Q: What does r²SCAN give for ZrPdSn in F-43m?
A: The relative total energy ΔE of the ZrBeSi-type polymorph is 163 meV per atom.